compound; symmetry; case; functional; remark; result; lab value
Heusler Pd2LiGe; #225; neutral Ge-on-Pd antisite (Ge_{Pd}), relative to the pure elements, supercell of 32 atoms; r2SCAN; doubtful; E_form 1.34 eV; -
Zn5S2Se2Te(11-20) slab; #160; 4.0 Å thick film; MACE-MPA-0 (machine-learned potential); -; surface energy σ 0.19 J/m^2; -
ordered W0.5Mo0.5O3; #99; neutral Mo-site vacancy (V_{Mo}), calculated in a cell of 32 atoms; optB88-vdW; doubtful; net μ_spin per cell 4.002 μ_B; -
baddeleyite TiO2; -; -; LDA; doubtful: it includes the strain energy of another functional's geometry; formation energy per atom -3.38 eV atom⁻¹; TiO2 (phase not stated): formation enthalpy -218 kcal/mol (298 K)
ordered Hf0.5Zr0.5O2; #7; neutral interstitial Hf (Hf_{i}), calculated in a cell of 24 atoms; optB88-vdW; -; "computed largest Eg near the Fermi energy 2.103 eV; computed HOMO-LUMO gap 0.256 eV"; -
WNbS2Se2; #156; -; LDA; -; electronic density of states near the Fermi level (within about 0.4 eV) 0.388 states/eV per atom; -
SrZn2As2; P-3m1; -; GLLB-SC; -; computed direct band gap 0.466 eV; -
rammelsbergite (NiAs2); -; (100) slab, 9.3 Å thick film; PBEsol; -; surface energy σ 1.45 J/m^2; -
HfTi7N4; Amm2; P substituting for N (site 1 of 3), 1 in 8; PET-OMat-S (machine-learned potential); -; substitutional energy 2.49 eV; -
SnSi2C3; #119; neutral Sn-on-Si antisite (Sn_{Si}), calculated in a cell of 30 atoms; PBEsol; -; "average outward relaxation of the first-neighbor shell around the defect 0.211 Å; largest displacement of a host atom 0.228 Å"; -
Pb3GeSSeTe2; #25; -; PBE; -; average volume per atom 30.2 Å3/atom; -
ordered Cd0.5Zn0.5S(11-20) slab; #156; 9.8 Å thick film; revPBE; -; conduction band minimum below the vacuum level 3.85 eV; -
SnO; -; neutral O vacancy in a sheet, 36-atom cell, O-rich; PBE+D3; -; E_form 3.82 eV; -
half-Heusler FeTaSb(110) slab; -; 10.5 Å thick film; SCAN; doubtful: it includes the strain energy of another functional's geometry; surface energy σ 2.36 J/m^2; -
Zn2Ga2InAlO8; #6; -; PBEsol; -; excess enthalpy over a mechanical mixture of R3m InGaZnO4 and R3m AlGaZnO4 -5.915 meV per atom; -
Ga3In3SeS2Te3; -; nanosheet; PBE; doubtful; VBM depth below vacuum 4.64 eV; -
AlRu3YSi; #187; -; PBEsol; -; "a-axis length 5.475 Å; unit-cell edge length c 3.730 Å"; -
WTi5C6; C2/m; (100) surface, 12.8 Å film; LDA; -; work function φ 4.35 eV; -
monoclinic HfO2(001) slab; -; 10.5 Å thick film; SevenNet-0 (machine-learned potential); -; surface energy σ 1.39 J/m^2; -
Sn3Hf3N8; #166; neutral N-site vacancy (V_{N}) (next to 2 Hf and 2 Sn), calculated in a cell of 28 atoms; PBEsol; doubtful; "net μ_spin per cell 0.170 μ_B; maximum spin magnetic moment on a single atom 0.020 μ_B"; -
Nb5Te4(001) slab; #87; 7.3 Å thick film; PBE; -; electronic density of states near the Fermi level (within about 0.2 eV) 0.607 states/eV per atom; -
chalcopyrite CdSnAs2; I-42d; (110) surface, 4.3 Å film; PBE+D3; -; computed band-gap energy 1.15 eV; bulk CdSnAs2 (chalcopyrite, I-42d): band gap 0.26 eV (0 K)
ordered In0.75Ga0.25Se; #8; -; PBE+D3(BJ); -; average volume per atom 28.1 Å3/atom; -
SnMgN2(11-20) slab; #160; 8.4 Å thick film; MACE-MPA-0 (machine-learned potential); -; surface energy σ 1.37 J/m^2; -
SrMgF4; Cmc21; Na substituting for Mg, 1 in 4; PBE; -; "a-axis length 4.000 Å; length of lattice vector b 14.86 Å; unit-cell edge length c 5.765 Å; mean dopant-site bond length (CN = 6) 2.248 Å; ΔV_atom/V_atom 2.626 %"; -
CdSe(11-20) slab; #194; 8.1 Å thick film; PBE; -; "mean nearest-neighbour (NN) spacing 2.774 Å; slab thickness between the outermost nuclei 7.575 Å; shortest interatomic distance 2.773 Å"; -
Cd3SSe2(100) slab; #119; 4.3 Å thick film; PBE; -; conduction band minimum below the vacuum level 3.88 eV; -
AlGa2As3; #156; -; PBEsol; -; average volume per atom 23.0 Å3/atom; -
cotunnite-type ZrO2; Pnma; -; HSE06@PBE; -; computed band-gap energy 4.78 eV; ZrO2 (phase not stated): band gap 5.6 eV (nominal reported gap)
Ga2NP(11-20) slab; #156; 5.3 Å thick film; PET-OMAD-S (machine-learned potential); -; surface energy σ 0.69 J/m^2; -
rock-salt AlAs; Fm-3m; (001) surface, 7.9 Å film; LDA (VWN); doubtful: it includes the strain energy of another functional's geometry; surface energy σ 0.69 J/m^2; -
Al4Te2SeS; #156; neutral Se-on-S antisite (Se_{S}), relative to the pure elements, supercell of 32 atoms; PBE+D3(BJ); -; E_form 0.30 eV; -